According to G0W0@PBEsol on r²SCAN+rVV10 geometries, rutile TiO2 ((100) film clamped to the lattice of SnO2, space group Pnn2) (remark: not checked against measurements) has a theoretical band gap of 3.94 eV.

According to transition-state theory on ωB97M-V//r²SCAN+rVV10, bis(tert-butylimido)bis(dimethylamido)molybdenum adsorbed on a full inhibitor layer of aniline (bound by aniline + OH* → C6H6N* + H2O; 4.5 per nm²) on non-crystalline Al₂O₃ with 7.2 surface OH groups per square nanometer (cell footprint 1.11 nm², gas pressure set to 10 Pa) (remark: not checked against measurements; crowded by its periodic images; one patch of a glass that a learned potential made; the slab has a lower form; with estimated vibrations) has a log10 of the equilibrium fractional coverage by the intact molecule, ignoring reactions (250 °C) of -7.6.